First-principles data

ZrPd₂Mg [Fm3̄m]; MS-B86bl; calculated energy gap 0.00 eV
Ba4PbO5 [I4], +3% biaxial strain in the (001) plane; DFT (r2SCAN) (remark: without LO-TO splitting); maximum zone-center phonon frequency (no LO-TO splitting) 398 1/cm